Calculated properties

Within r²SCAN+D3(BJ)-ATM, a two-dimensional crystal of 2H-stannic sulfide (1-layer slab) is found to have an electron affinity of 5.1 eV. When SnS2 (P-3m1) is measured, the electron affinity is 4.16 eV (single crystal, 300 K, slight surface contamination, possible band bending, XPS and IPES).
Within LDA, a (001) slab of sodium orthothiostannate (Na4SnS4) [P-421c] (3.5 Å thick film) (remark: doubtful: it includes the strain energy of another functional's geometry) is found to have a surface energy of 0.4 J/m2.
Zn3SeTe2 [P3m1] was studied in PBE, where its mean electron effective mass equals 0.08 m_e.
Within HSE06@PBE, GeSi2N4 [Cc] is found to have a computed widest gap near the Fermi level of 4.967 eV and a computed gap between filled and empty levels of 4.967 eV.
MgZnO2 [I41/amd] was studied in PBE, where its lattice constant a equals 4.283 Å, its lattice constant c equals 8.634 Å, its density equals 5.103 g/cm³, its mean distance to the nearest neighbour equals 2.122 Å and its shortest distance between two atoms equals 2.115 Å.
Within PBE, W substituting for Ta in tantalum monophosphide (TaP) [P-6m2] (substitution level 1/18) is found to have a lattice constant a of 3.317 Å, a lattice constant c of 3.326 Å, a mean distance from the doped site to its 6 nearest neighbours of 2.513 Å and a change in volume per atom of -0.505 %.
A (001) slab of WGeSi [Cmcm] (11.5 Å thick film) was studied in PBEsol+SOC, where its density of states within about 0.2 eV of the Fermi level equals 0.596 states/eV per atom.
The (11-20) surface of SrCuP [P63/mmc] (4.1 Å film) was studied in PBE, where its surface energy equals 0.8 J/m2.
Within PBE, TaVNb2O10 [P1] is found to have a volume of 14 Å³/atom.
chalcopyrite CdSnP2 [I-42d] was studied in r²SCAN+D3(BJ), where its formation energy equals -0.2 eV/atom. Experiment gives it a formation enthalpy of -89.8 kJ/mol, or -0.233 eV/atom.
A (001) slab of ordered Hf0.5Ti0.5O2 [C2/m] (6.5 Å thick film) was studied in PBE, where its ionization energy equals 6.6 eV.
zirconium triselenide (ZrSe3) [P21/m] was studied in r²SCAN+D3(BJ), where its density of states within about 0.4 eV of the Fermi level equals 0.035 states/eV per atom.